r2SCAN+rVV10 gives Bi4V2O11 (#1) a bandgap pressure coefficient αP of -56.4 meV/GPa, a theoretical bandgap volume deformation potential αV of 1.75 eV, a theoretical volume deformation potential of the minimum direct band gap of 2.44 eV and a K of 31.0 GPa.
r2SCAN+rVV10 predicts that CuAlP2S6 (R3) has a bandgap pressure coefficient αP of 60.1 meV/GPa, a theoretical bandgap volume deformation potential αV of -1.67 eV, a theoretical volume deformation potential of the minimum direct band gap of -1.49 eV and a K of 27.8 GPa.
r2SCAN+U gives Zn3V4(PO4)6 (P-1) a bandgap pressure coefficient αP of 3.7 meV/GPa, a theoretical bandgap volume deformation potential αV of -0.50 eV, a theoretical volume deformation potential of the minimum direct band gap of -0.52 eV, a fractional change in magnetic moment per fractional change in volume of 0.12 and a K of 136 GPa.
r2SCAN+U predicts that Mn2Si4O11 (#2) has a bandgap pressure coefficient αP of 33.7 meV/GPa, a theoretical bandgap volume deformation potential αV of -2.72 eV, a theoretical volume deformation potential of the minimum direct band gap of -2.40 eV, a fractional change in magnetic moment per fractional change in volume of 0.13 and a K of 80.6 GPa.
r2SCAN+U gives MnNbO4 (#12) a bandgap pressure coefficient αP of -13.9 meV/GPa, a theoretical bandgap volume deformation potential αV of 1.97 eV, a theoretical volume deformation potential of the minimum direct band gap of -0.09 eV, a fractional change in magnetic moment per fractional change in volume of 0.26 and a K of 141 GPa.
DFT-r2SCAN gives antifluorite Li2Te a bandgap pressure coefficient αP of -42.9 meV/GPa, a theoretical bandgap volume deformation potential αV of 1.15 eV, a theoretical volume deformation potential of the minimum direct band gap of -4.18 eV and a K of 26.8 GPa.
r2SCAN+rVV10 predicts that AlPS4 (#14) has a bandgap pressure coefficient αP of -119 meV/GPa, a theoretical bandgap volume deformation potential αV of 1.88 eV, a theoretical volume deformation potential of the minimum direct band gap of 1.81 eV and a K of 15.7 GPa.
DFT-r2SCAN predicts that RuGe4P4 (#1) has a bandgap pressure coefficient αP of 24.6 meV/GPa, a theoretical bandgap volume deformation potential αV of -2.77 eV, a theoretical volume deformation potential of the minimum direct band gap of -4.49 eV and a K of 113 GPa.